DFT results

- cubic gold tantalum selenide (Au$_{3}$TaSe$_{4}$) [P$\bar{4}$3m, #215]: DFT (r2SCAN) mean electron effective mass 0.19 m_e
- cubic silver indium aluminum fluoride (AgIn$_{2}$AlF$_{6}$) [Fm$\bar{3}$m, #225]: rMS-RPBEl mean electron effective mass 0.59 m_e
- tetragonal BeGeN$_{2}$ [I$\bar{4}$2d, #122]: mBJ+SOC mean electron effective mass 0.41 m_e
- orthorhombic magnesium cadmium zinc selenide (MgCd$_{2}$Zn$_{2}$Se$_{5}$) [Imm2, #44]: DFT (r2SCAN) mean electron effective mass 0.13 m_e
- rhombohedral palladium lead fluoride (PdPbF$_{6}$) [R$\bar{3}$, #148]: DFT (r2SCAN) mean electron effective mass 1.39 m_e
- trigonal lutetium yttrium oxide (Lu$_{5}$YO$_{9}$) [P3m1, #156]: DFT (r2SCAN) mean electron effective mass 0.45 m_e
- B4CO4 [I-4]: revTPSS mean electron effective mass 0.54 m_e
- monoclinic Zn$_{2}$MgRbKSe$_{4}$ [Cm, #8]: DFT (r2SCAN) mean electron effective mass 0.23 m_e
- triclinic Mo$_{2}$O$_{2}$Br$_{7}$Cl [P1, #1]: rVV10 mean electron effective mass 0.77 m_e
- triclinic Mn$_{2}$As$_{5}$P$_{3}$ [P1, #1]: MS0 mean electron effective mass 0.74 m_e
- tetragonal BeNa$_{2}$GeSe$_{4}$ [I$\bar{4}$, #82]: DFT (PBEsol) (remark: doubtful) mean electron effective mass 1.68 m_e
- tetragonal magnesium cadmium telluride (MgCd$_{4}$Te$_{5}$) [I$\bar{4}$m2, #119]: SCAN mean electron effective mass 0.10 m_e
- monoclinic ZnAgSO$_{4}$F [C2/c, #15]: PBEsol+D3 mean electron effective mass 0.43 m_e
- tetragonal lead metatantalate [P4/mmm, #123]: SOGGA (remark: doubtful) mean electron effective mass 0.43 m_e
- half-Heusler NaZnSb [F-43m]: DFT (r2SCAN) mean electron effective mass 0.03 m_e
- triclinic HgLi$_{2}$Br$_{2}$I$_{2}$ [P1, #1]: HSE03+SOC mean electron effective mass 0.48 m_e
- orthorhombic rubidium potassium indium fluoride (RbKInF$_{5}$) [Pmmm, #47]: r2SCAN+D3(BJ)-ATM mean electron effective mass 0.62 m_e
- orthorhombic cesium palladium telluride (Cs$_{2}$PdTe$_{2}$) [Immm, #71]: hybrid DFT (HSE06) mean electron effective mass 0.59 m_e
- Rb4IrO4 [C2/m]: hybrid DFT (HSE06) mean electron effective mass 3.16 m_e
- trigonal Bi$_{4}$P$_{2}$S$_{3}$ [P$\bar{3}$m1, #164]: TM mean electron effective mass 0.15 m_e
- CsGeF3 [R3c]: MVS (remark: doubtful) mean electron effective mass 0.85 m_e
- tetragonal Mg$_{2}$SiGeAs$_{4}$ [I$\bar{4}$, #82]: r2SCAN+rVV10 mean electron effective mass 0.53 m_e
- rhombohedral rubidium scandium telluride (RbScTe$_{2}$) [R$\bar{3}$m, #166]: mBJ mean electron effective mass 0.79 m_e
- orthorhombic ZrAl$_{4}$SiO$_{10}$ [Amm2, #38]: r2SCAN+D3(BJ) mean electron effective mass 2.18 m_e
- trigonal Zn$_{5}$Mg$_{3}$S$_{7}$Se [P3m1, #156]: HLE16 mean electron effective mass 0.32 m_e
- orthorhombic cadmium mercury zinc selenide (Cd$_{2}$HgZnSe$_{4}$) [Pmm2, #25]: GLLB-SC mean electron effective mass 0.06 m_e
- tetragonal gold gallium telluride (AuGaTe$_{2}$) [I$\bar{4}$2d, #122]: hybrid DFT (HSE06) (remark: doubtful: the gap is so narrow that the bands may be inverted) mean electron effective mass 0.03 m_e
- tetragonal HfSi$_{3}$C$_{4}$ [P$\bar{4}$m2, #115]: DFT-LDA mean electron effective mass 0.38 m_e
- tetragonal lithium zinc phosphate [I$\bar{4}$, #82]: r2SCAN+D3(BJ)-ATM mean electron effective mass 0.53 m_e
- Al5PSb4 [R3m]: DFT (PBEsol) (remark: doubtful: the gap is so narrow that the bands may be inverted) mean electron effective mass 0.14 m_e
- rhombohedral rubidium yttrium chloride (Rb$_{3}$YCl$_{6}$) [R$\bar{3}$, #148]: r2SCAN+rVV10 mean electron effective mass 0.60 m_e
- rhombohedral potassium rhodium oxide (KRhO$_{2}$) [R3m, #160]: revTPSS mean electron effective mass 1.21 m_e